compound; symmetry; system; theory; remark; result
MgSc2CSb; P2/m; B substituting for C, 1 in 6; PBEsol; -; D(E) averaged from about 0.4 eV below to about 0.4 eV above E_F 0.400 states/eV per atom
Hf2TiCrN4; I-4m2, tetragonal; W incorporated on the Cr sublattice (W_{Cr}), 1 out of 4; N12; -; "D(E) averaged from about 0.4 eV below to about 0.4 eV above E_F 0.466 states/eV per atom; spin polarisation of the electronic states near the Fermi level 8.79 %; maximum spin magnetic moment on a single atom 2.447 Bohr magnetons"
Sr2AuIn3; Cm, monoclinic; -; r2SCAN; -; D(E) averaged from about 0.4 eV below to about 0.4 eV above E_F 0.436 states/eV per atom
Ti2MoAu; Fm-3m, cubic; -; PBEsol; -; D(E) averaged from about 0.4 eV below to about 0.4 eV above E_F 0.856 states/eV per atom
Ti3Al7; P-1, triclinic; In incorporated on the Al sublattice (In_{Al}) (site 3 of 4), 1 out of 21; HSE06; -; D(E) averaged from about 0.4 eV below to about 0.4 eV above E_F 0.347 states/eV per atom
Heusler MnCo2Si; -; Rh incorporated on the Mn sublattice (Rh_{Mn}), 1 out of 8; HISS; -; "D(E) averaged from about 0.4 eV below to about 0.4 eV above E_F 0.271 states/eV per atom; spin polarisation of the electronic states near the Fermi level -0.61 %; total spin magnetic moment of the cell 42.01 Bohr magnetons; maximum spin magnetic moment on a single atom 3.666 Bohr magnetons"
HfRuPtSi2; I-4m2, tetragonal; neutral Pt on the Ru site (Pt_{Ru}), calculated in a cell of 45 atoms; TASK; -; D(E) averaged from about 0.4 eV below to about 0.4 eV above E_F 0.320 states/eV per atom
Hf4TiV2N7; R3m, rhombohedral; -; AM05; "not the ground state; doubtful"; D(E) averaged from about 0.4 eV below to about 0.4 eV above E_F 0.480 states/eV per atom
MgLa2Si2; P4/mbm, tetragonal; -; LDA; -; D(E) averaged from about 0.4 eV below to about 0.4 eV above E_F 0.466 states/eV per atom
AgGa2Al5; C2/m; Pt substituting for Ag, 1 in 4; OFR2; -; D(E) averaged from about 0.4 eV below to about 0.4 eV above E_F 0.347 states/eV per atom
Y4ZnSe3; I4/mmm, tetragonal; Cl incorporated on the Se sublattice (Cl_{Se}) (site 1 of 2), 1 out of 12; r2SCAN; -; D(E) averaged from about 0.4 eV below to about 0.4 eV above E_F 0.411 states/eV per atom
ordered W0.2Mo0.8N; P-6m2, hexagonal; -; SOGGA; -; D(E) averaged from about 0.4 eV below to about 0.4 eV above E_F 0.563 states/eV per atom
Ca3ZnCd3; Imm2; -; BEEF-vdW; -; "D(E) averaged from about 0.4 eV below to about 0.4 eV above E_F 0.692 states/eV per atom; ΔH_mix relative to Ca3Zn4 (Immm) and Ca3Cd4 (Immm) 2.915 meV/atom"
Ni9Ge2As; P4/mmm; neutral Ge-on-Ni antisite (site 4 of 4), 48-atom cell; LDA; -; D(E) averaged from about 0.4 eV below to about 0.4 eV above E_F 0.678 states/eV per atom
Ba3Sr2Al5Sn; P-6m2; neutral Ba-on-Sr antisite, 33-atom cell; PBEsol; -; D(E) averaged from about 0.4 eV below to about 0.4 eV above E_F 0.505 states/eV per atom
Hf4C2AsTe; P-6m2, hexagonal; Ti incorporated on the Hf sublattice (Ti_{Hf}) (site 1 of 2), 1 out of 16; OFR2; -; D(E) averaged from about 0.4 eV below to about 0.4 eV above E_F 0.332 states/eV per atom
TiRu2NiAlSi; I4mm, tetragonal; -; PBEsol; -; "D(E) averaged from about 0.4 eV below to about 0.4 eV above E_F 0.442 states/eV per atom; ΔH_mix relative to TiRu2NiAl2 (P4mm) and TiRu2NiSi2 (P4mm) -28.40 meV/atom"
Ti2TaGe6; C222, orthorhombic; Si incorporated on the Ge sublattice (Si_{Ge}) (next to 5 Ge, 1 Ta and 4 Ti), 1 out of 24; PBEsol; -; D(E) averaged from about 0.4 eV below to about 0.4 eV above E_F 0.343 states/eV per atom
Ba3YSb2O9; P-3m1, trigonal; neutral O vacancy defect (Vac_{O}) (next to 2 Sb), calculated in a cell of 30 atoms; HSE06; -; D(E) averaged from about 0.4 eV below to about 0.4 eV above E_F 0.054 states/eV per atom
YMnNi4; F-43m, cubic; -; r2SCAN; -; "D(E) averaged from about 0.4 eV below to about 0.4 eV above E_F 0.722 states/eV per atom; spin polarisation of the electronic states near the Fermi level -50.64 %; maximum spin magnetic moment on a single atom 4.141 Bohr magnetons"
Sc3Pd2Zn3; P-62m, hexagonal; -; PBEsol; -; D(E) averaged from about 0.4 eV below to about 0.4 eV above E_F 0.670 states/eV per atom
Mg2YAg; Cmcm, orthorhombic; -; HISS; -; D(E) averaged from about 0.4 eV below to about 0.4 eV above E_F 0.488 states/eV per atom
In4Ga2N5As; P1, triclinic; -; rev-vdW-DF2; -; D(E) averaged from about 0.4 eV below to about 0.4 eV above E_F 0.082 states/eV per atom
Sc3VO6; R3, rhombohedral; -; r2SCAN; -; "D(E) averaged from about 0.4 eV below to about 0.4 eV above E_F 0.392 states/eV per atom; spin polarisation of the electronic states near the Fermi level 100 %; maximum spin magnetic moment on a single atom 1.811 Bohr magnetons; ΔH_mix relative to V2O3 (R-3c) and Sc2O3 (R-3c) 46.39 meV/atom"
Hf12In3Ga; P4/mmm; Ti substituting for Hf (site 1 of 5), 1 in 24; r2SCAN; -; D(E) averaged from about 0.4 eV below to about 0.4 eV above E_F 0.801 states/eV per atom
Ag2CuSn; P4/mmm; -; r2SCAN; -; D(E) averaged from about 0.4 eV below to about 0.4 eV above E_F 0.294 states/eV per atom
ordered NbS0.5Se1.5; P-6m2, hexagonal; neutral Nb vacancy defect (Vac_{Nb}) (site 3 of 3), calculated in a cell of 36 atoms; rVV10; doubtful: the cells may differ in a second way, such as a distortion that only some of them made, so their differences needn't come from the stated change; D(E) averaged from about 0.4 eV below to about 0.4 eV above E_F 0.756 states/eV per atom
ScInZnN; Cmcm, orthorhombic; -; PBEsol; -; D(E) averaged from about 0.4 eV below to about 0.4 eV above E_F 0.303 states/eV per atom
NiCu3Al4; Cmmm, orthorhombic; -; BEEF-vdW; -; D(E) averaged from about 0.4 eV below to about 0.4 eV above E_F 0.203 states/eV per atom
CaY2HfAs4; P2/m, monoclinic; La incorporated on the Ca sublattice (La_{Ca}), 1 out of 4; HISS; -; D(E) averaged from about 0.4 eV below to about 0.4 eV above E_F 0.099 states/eV per atom
ZrIBr2; Cmcm; -; SCAN+rVV10; doubtful: the cell's symmetry or starting geometry may have kept it from a lower structure; D(E) averaged from about 0.4 eV below to about 0.4 eV above E_F 0.532 states/eV per atom
LaMnIn5; P4/mmm; -; r2SCAN+rVV10; -; "D(E) averaged from about 0.4 eV below to about 0.4 eV above E_F 0.498 states/eV per atom; spin polarisation of the electronic states near the Fermi level -13.52 %; maximum spin magnetic moment on a single atom 3.844 Bohr magnetons"